Calculated properties

Crystal; Space group; System; Theory; Remark; Result
Ta diffusion along the Σ3 (112)[1-10] symmetric tilt grain boundary in bcc Mo; -; -; r2SCAN; this method missed its lab check; "E_m of the Ta–vacancy complex on Mo sites, ∥ [11̄0] 1.46 eV; E_m of the Ta–vacancy complex on Mo sites, ∥ [111̄] 1.36 eV"
SiHBr2 adsorbed on Si-terminated hexagonal MoSi2(10-11); -; -; rev-vdW-DF2; "the surface itself rearranges; a bond is so stretched that an adsorbate may be little more than its pieces; some starts fell apart, so it may be short-lived"; "net charge of the adsorbed species by Bader analysis -0.56 e; highest harmonic wavenumber of the adsorbate 2053 1/cm"
beta-Si₃N₄; P6₃/m; Al-C pair (Al_{Si}–C_{Si}), overall spin moment 1 μB when the defect charge is 0, 0 μB when it is -1, metastable arrangement when it is 0; DD-r2SCAN; such values missed their lab check; emission FWHM at 0 K for electron capture in charge state 0 0.69 eV
Si; -; Pt-Sb pair (Pt_{Si}–Sb_{Si}), net charge 0, electron spin 1/2, roughly Cs local symmetry; PBEsol on HSE06 geometries; -; "N↑ − N↓ summed over all Pt atoms 0.17 electrons; N↑ − N↓ summed over all Sb atoms 0.02 electrons; N↑ − N↓ summed over all Si atoms 0.81 electrons"
amorphous In2O3; -; "In atom (bonded to 6 O; 2.94 Å from the defect) at interstitial H (charge -1; as a hydroxyl; nearest metals In at 2.5 Å, In at 2.6 Å, In at 2.8 Å, In at 2.9 Å and In at 3.3 Å)"; r2SCAN; "not checked against measurements; a learned potential made the glass; it may ionize in a larger cell; metals trap two of the electrons, and in HSE06 such forms are almost never as stable as charge +1; without the cell's charged background, about 0.2 eV higher per unit of positive charge; with the core hole its sign may differ"; "initial-state In 1s core-level shift (CLS) from the mean In binding energy in the defect-free film 0.36 eV; In 1s binding energy shift in the initial-state approximation, relative to the same atom without the defect 0.31 eV"
hydroxylated α-Al2O3(0001), with 15.3 bridging OH per nm²; -; "reaction O-H* + Co(iPr-amd)2 → O-Co(iPr-amd)* + HiPr-amd (first ligand exchange; iPr-amd = N,N'-diisopropylacetamidinato), 1.37 nm² cell"; rev-vdW-DF2//r2SCAN+rVV10; "not checked against measurements; a bond of the adsorbed molecule has already changed"; energy of adsorption before reaction, with negative values for bound states -0.94 eV
melt-quenched amorphous InGaZnO₄ (quench rate 270 K/ps); -; "In atom (neighbours O at 2.06, 2.07, 2.09 and 2.09 Å; nearest metal In at 3.40 Å; 3.56 Å from the defect) at an O vacancy holding one H (charge 0; as H on metal; the missing O was bonded to 2 In, 1 Ga and 1 Zn; nearest metals In at 2.1 Å, Zn at 2.2 Å, In at 2.3 Å, Ga at 3.2 Å and Ga at 3.4 Å)"; HSE06 on r2SCAN geometries; "a learned potential made the glass; it may ionize in a larger cell; this form is never the stable one in HSE06"; "s contribution to the local spin moment in the PAW sphere 0.003 electrons; p component of the local spin magnetization in the PAW sphere 0.000 electrons; d spin density integrated over the atom's PAW sphere 0.000 electrons"
bare Cu2O(111); -; "surface Cu atom (bonded to O, and to N of the adsorbate; 0.4 Å below the adsorbate-free surface's top heavy atom) beside reacted SiH2(NEt2)2 (split into C8H21N2Si (on Cu and O) and H (on Cu)), coverage 0.81 per nm²"; HSE06 ΔSCF on r2SCAN+rVV10 geometries; "its lab check passed, but had no case like this; another termination may be more stable; the surface is metastable, as it has a lower form; includes a rearrangement of the slab; other products may be lower; less sure for a transition metal in a compound"; Cu 2p3/2 relative binding energy (substrate line set to zero) 0.70 eV
reaction Ti(N(CH3)2)3(Cp)* → Ti(N(CH3)2)3* + (Cp)* on N/Ti-terminated TiN(100); -; -; r2SCAN+rVV10//rev-vdW-DF2; "the same calculation in rev-vdW-DF2 missed its lab check; the saddle is mainly another motion than the bond's breaking"; "activation energy from the adsorbed reactant 0.80 eV; transition-state level on the energy profile, with the gas-phase reactant as zero -0.96 eV"
bare m-HfO₂(1̄11) surface; -; one impact of a neutral 50 eV Ar atom, polar angle 30° from the surface normal, flight line 0.55 Å from Hf 1.2 Å down from the top and 1.68 Å from O 0.6 Å down from the top, slab temperature 0 K, taken at the force maximum on the projectile; r2SCAN molecular dynamics; one trajectory, not a mean; "instantaneous force on the projectile 128.6 eV/Å; projectile–nearest Hf distance 1.41 Å; depth of the incident particle beneath the highest host atom (negative when above) -0.05 Å; instantaneous projectile kinetic energy 7.63 eV"
reaction Hf(CH3O)(MeCp)2(NH2)* → Hf(CH3OH)(MeCp)2(NH)* on Hf/N-terminated HfN(100); -; -; harmonic transition-state theory on r2SCAN+rVV10//rev-vdW-DF2; "the same calculation in rev-vdW-DF2 missed its lab check on barriers; a pose with a barely broken bond is lower; the barrier may be far too high, as the path may not begin at the reactant's lowest pose"; 300 °C reverse rate constant, log10(k/s⁻¹) 3.6
SiHCl₃* → SiCl₃* + H* on Cl-precovered Ni/Si-terminated NiSi(111) (6.9 Cl/nm²); -; cell cross-section 1.16 nm^2; rev-vdW-DF2; "the barrier may be too high, as the path starts above the reactants' lowest state; the layer rearranges into a higher form than its reference, and a lower one may exist"; "stretched Si-H bond length in the TS geometry (bond breaking) 1.92 Å; magnitude of the imaginary frequency at the transition state in the rigid-slab approximation 246 1/cm; net atomic Bader charges summed over the adsorbate in the transition state -0.10 e; ΔZPE‡ (forward) -0.08 eV"
Nb₂O₅ (amorphous); -; reaction Nb-O + HCl → Nb-Cl + H-O of one molecule with one Nb-O bond, typical-bond average, N = 2; PBE0-D3(BJ) on r2SCAN+rVV10 geometries; "the same calculation in r2SCAN+rVV10 missed its lab check on reaction energies; a learned potential made the glass; the search is unsure in glasses with a metal; many such bonds gave no path; at some sites the attacked bond doesn't fully break; at some sites it includes a lasting rearrangement of the glass"; ΔE_r with respect to the isolated gas molecule and the empty glass host (exothermic if < 0) 0.24 eV
adsorbate-free Rh(111); -; recoil ejection of Rh from the surface, 0.75 nm² cell at 0 K, one run after an energy transfer of 7.48 eV knocks the outermost Rh outward along the normal, initially 9 Rh–Rh bonds to the surface; r2SCAN molecular dynamics; -; "ΔE_pot at 15 fs 0.64 eV; ΔE_pot at 30.61 fs 1.65 eV; ΔE_pot at 44.8 fs 2.55 eV; ΔE_pot at 64.11 fs 3.80 eV; ΔE_pot at 83.07 fs 4.81 eV; ΔE_pot at 110.9 fs 5.83 eV"
F_O in amorphous In-Ga-Zn-O (In:Ga:Zn = 3:2:1); -; fourfold-coordinated O site, originally 1.91 Å from Ga, 2.17 and 2.21 Å from two In, 2.24 Å from Zn, Fermi level at the bottom of the conduction band, ½F₂ and ½O₂ as references; HISS; "a learned potential made the glass; not checked against measurements; one site in one model; includes a lasting rearrangement of the glass"; energy of formation for charge state +1 -0.92 eV
bare W(110) slab; -; "C atom (bonded to 3 H and N; C-N 1.44 Å; one of 4 alike) of intact adsorbed Sn(NMe2)4, at a coverage of 0.88/nm²"; r2SCAN+rVV10; at best metastable, as a reacted form is lower; "min. C-H bond distance 1.09 Å; longest C–H bond length 1.11 Å; z coordinate relative to the highest non-hydrogen atom of the slab without adsorbate 3.7 Å"
AlN; -; Re on the Al site, overall spin moment 1 μB when the defect charge is -1, 0 μB when it is -2, metastable arrangement when it is -1; HSE06; such barriers missed their lab check, and real ones can be far lower; "classical barrier to electron trapping by the defect in charge state -1, from configuration-coordinate curves 0.01 eV; activation barrier for capture of an electron at charge -1, Marcus model 0.01 eV"
clean h-La₂O₃(0001) surface; -; Mo atom (bonded to 2 O and 2 Cl, and to O of the surface) of intact adsorbed MoO2Cl2, at a coverage of 0.83/nm²; r2SCAN on r2SCAN+rVV10 geometries; -; atoms-in-molecules (AIM) charge on Mo in the ground state 2.55 e
a-InZnO (In:Zn = 2:1); -; "O atom (bonded to 3 In and 1 Zn; 2.59 Å from the defect) at interstitial H (charge +1; as a hydroxyl; nearest metals Zn at 2.4 Å, In at 2.8 Å, In at 2.8 Å, In at 2.9 Å and In at 3.2 Å)"; LAK on r2SCAN geometries; "such values missed their lab check; a learned potential made the glass"; ¹⁷O QCC (C_Q) 3.37 MHz
adsorbed H atom on the Si-terminated NbSi₂(101̄2) surface precovered with 5.9 N atoms/nm²; -; cell cross-section 1.53 nm^2; rev-vdW-DF2; "this method missed its lab check on clean surfaces; the surface itself rearranges; the layer has a lower arrangement that the search missed"; "formation energy relative to H₂(g) -0.43 eV; shift in adsorption energy vs. the clean surface (positive if weaker) 0.02 eV"
Ga_Al near the a-Al₂O₃/a-InGa₃Zn₂O₈ interface; -; 1.2 Å into the amorphous Al2O3 from interface 2, at a site bonded to 4 O, Fermi level at the VBM of amorphous InGa3Zn2O8, against α-Ga and fcc Al; HSE06; "one site in one model; includes a wider rearrangement of the stack; a hybrid's energy for a metal is a doubtful reference; not checked against measurements"; formation energy for a defect charge of 0 2.84 eV
hexafluorobutadiene adsorbed on fluorinated rutile SnO2(110), with 4.7 terminal F and 4.7 bridging F per nm²; -; non-dissociative adsorption, θ = 0.78 nm⁻²; r2SCAN+rVV10; the gap nearly closes, so it's sensitive to the cell and method; "minimum non-bonding separation of adsorbate C from surface F 2.56 Å; largest Δr(C–C) upon adsorption 0.032 Å; largest change in C-F bond length on adsorption -0.023 Å"
Ge(100)-(2×1) slab, one OH plus one H per dimer, every OH on the same row side, after Cl substitution of 0.8 OH per square nanometre; -; 1.28 nm^2 surface supercell; RPBE//r2SCAN+rVV10; r2SCAN+rVV10 missed its lab check on level shifts; E_vac(modified) − E_vac(unmodified), each relative to the potential deep in the slab 0.29 eV
substrate-free Hf₀.₅Zr₀.₅O₂ film 6 cation layers thick, cut parallel to the (101) plane of the tetragonal P42/nmc crystal; -; indexed on a 3.6 × 3.6 × 5.2 Å cell, Hf and Zr in alternate planes, bare, doped with 1 Ce for Hf per 45 Å² cell, dopants in the middle layers; LDA on r2SCAN+rVV10 geometries; not checked against measurements; "solution energy per Ce, taking up fluorite CeO₂ and giving off monoclinic HfO₂ 0.220 eV per Ce; magnitude of the change in the vacuum-level step ΔE_vac due to doping 0.00 eV"
formation of Co(CH₂CHCH)(CO)₃* and H* from Co(CH₂CHCH₂)(CO)₃* on the Co/Si-terminated CoSi(100) slab with CH₂CHCH₂ preadsorbed at a surface density of 2.6 nm⁻²; -; cell cross-section 1.56 nm^2; RPBE//rev-vdW-DF2; any barrier to entering the layer is left out; transition-state level on the energy profile, with the gas-phase reactant as zero 1.53 eV
adsorbate-free Au(111) surface; -; ordered monolayer of the phosphonic acid C11H26NO3P (R-PO(OH)2 → RPO3H* + ½ H2, R = 11-aminoundecyl), packing density 3.43 molecules/nm², 1 per supercell; rev-vdW-DF2; "this kind of calculation missed its lab check; such changes were mostly too negative; without the herringbone reconstruction"; ΔΦ -1.18 eV
amorphous InGaZnO_x (In/Ga/Zn molar ratio 1/3/6); -; "O atom (bonded to 1 In, 1 Ga and 2 Zn; 3.15 Å from the defect) at an O vacancy holding two H (charge +2; as one H on metal and a hydroxyl; the missing O was bonded to 3 In and 1 Zn; nearest metals In at 2.2 Å, In at 2.4 Å, Zn at 2.5 Å, In at 3.1 Å and In at 3.2 Å)"; HSE06 on r2SCAN geometries; "such values missed their lab check; a learned potential made the glass"; ¹⁷O QCC (C_Q) -1.61 MHz
amorphous In-Ga-Zn oxide (In:Ga:Zn = 1:2:1); -; "In atom (bonded to 6 O; 3.39 Å from the defect) at an O vacancy with one H 3.5 Å away (charge -1; as H on metal; the missing O was bonded to 1 In and 2 Ga; the metals nearest to the vacant site are In at 1.5 Å, Ga at 1.7 Å, In at 2.6 Å, Ga at 2.9 Å and Ga at 3.2 Å)"; LAK on r2SCAN geometries; "such values missed their lab check, which had only other elements; a learned potential made the glass; metals trap two of the electrons, and in HSE06 such forms are almost never as stable as charge +1"; C_Q(¹¹⁵In) 234 MHz
2H-MoTe2 (P63/mmc) with Sb on 2.08% of the Te sites (5.4×10²⁰ cm⁻³); -; bulk layered crystal, periodic array of neutral dopants, at the undoped r2SCAN+rVV10 lattice, no spin-orbit coupling; HSE06 on r2SCAN+rVV10 geometries; not checked against measurements; "spectral weight retained by the unfolded band at E_F 56 %; site-projected band weight on Sb (Fermi surface) 9.5 %; pre-doping band weight on the replaced atom at E_F 0.6 %"
MgO; Fm-3m; Cr on Mg's site, charge 0, spin 2, about D4h symmetry, nucleus: Cr with 6 O at 2.07 to 2.20 Å, part of the defect and with the most spin; DD-PBE0 on HSE06 geometries; "transition-metal guests' couplings missed their lab check; the orbital term is left out, and may be large"; "⁵³Cr isotropic hyperfine parameter a 34.4 MHz; chromium-53 anisotropic hyperfine coupling T (A∥ = a_iso + 2T) 7.06 MHz"
ZnO; -; S-vacancy pair (S_{O}–V_{Zn}), charge 0, Cs symmetry, further mode above the host's phonon bands: the 3rd highest of 3, largest on an O with 3 Zn as neighbours; r2SCAN; -; harmonic vibrational frequency 611 1/cm
antiparallel bilayer of GaSe-type AlS on HfS2 sliding from AbC AccA to AbC BaaB stacking; -; atomic planes listed from the bottom, A/B/C for anions, layers strained to share one in-plane unit cell; HSE06-D3(BJ) on r2SCAN+rVV10 geometries; not checked against measurements; "change in the electrostatic potential rise from the vacuum below to the vacuum above -15.3 mV; magnitude of ΔP_2D/2 on switching (out-of-plane dipole per unit area) 0.068 pC/m"